Calculated properties

Rb$_2$Ga$_2$SiGe (No. 187), +1% biaxial strain in the (0001) plane by SCAN → strain-induced change in total energy 2.112 meV per atom, average in-plane stress (σ$_{xx}$ + σ$_{yy}$)/2 (tensile > 0) 1.233 GPa